When C3H5N3O2 [Pna21] is calculated with r2SCAN+rVV10, the ΔE_f is -0.42 eV/atom.
When MoNd2O12Te3 [Pnma] is calculated with r2SCAN+rVV10, the ΔE_f is -2.21 eV/atom.
When Mn2TiSe3 [Pm] is calculated with r2SCAN+rVV10, the ΔE_f is -0.91 eV/atom.
We ran r2SCAN on CaPt2Al3 [P6/mmm] and found that its ΔE_f is -1.01 eV/atom.
We ran r2SCAN on Ni3Cu4Zn [C2/m] and found that its ΔE_f is -0.02 eV/atom.
When C12H12CoN10O2S2 [P21/c] is calculated with r2SCAN+rVV10, the ΔE_f is -0.10 eV/atom.
When Al2NiO4 [Cm] is calculated with r2SCAN+U, the ΔE_f is -2.77 eV/atom. Experiment gives Al2NiO4 (cubic, Fd-3m) a formation enthalpy of -1939 kJ/mol (298 K).
We ran r2SCAN+rVV10 on LaNa3Np2Te6 [C2/m] and found that its ΔE_f is -1.44 eV/atom.
When NP3Sc8Se3 [R-3m] is calculated with r2SCAN, the ΔE_f is -1.67 eV/atom.
When GaN2SiV4 [P-6m2] is calculated with r2SCAN, the ΔE_f is -0.85 eV/atom.
We ran r2SCAN+U+rVV10 on GeI4V [C2/m] and found that its ΔE_f is -0.53 eV/atom.
We ran r2SCAN on Pd5Pt6V [Cmmm] and found that its ΔE_f is -0.22 eV/atom.
We ran r2SCAN on In2LaY3 [Pmc21] and found that its ΔE_f is -0.48 eV/atom.
We ran r2SCAN on N7RaSi4Yb [P63mc] and found that its ΔE_f is -1.36 eV/atom.
We ran r2SCAN on Al3FeSn2Y3 [P-62m] and found that its ΔE_f is -0.58 eV/atom.
When As2CaFePd [I-4m2] is calculated with r2SCAN, the ΔE_f is -0.65 eV/atom.